Computed values

With r²SCAN, we obtain for a Zn atom (neighbours O at 1.81, 1.86 and 2.03 Å; nearest metal In at 3.13 Å; 2.93 Å from the defect) at an O vacancy (charge +2; the missing O was bonded to 2 In, 1 Ga and 1 Zn; nearest metals Ga at 2.1 Å, In at 2.2 Å, In at 2.7 Å, Zn at 2.9 Å and Ga at 3.1 Å) in low-density amorphous structure of InGaZnO<sub>4</sub> at 4.75 grams per cubic centimetre (remark: not checked against measurements; a learned potential made the glass; includes a lasting rearrangement of the glass; without the cell's charged background, about 0.2 eV higher per unit of positive charge; with the core hole its sign may differ) an initial-state Zn 1s binding energy relative to the average for zinc in the defect-free film of 0.93 eV and an initial-state chemical shift of the Zn 1s XPS binding energy from the same atom's defect-free value of 0.86 eV.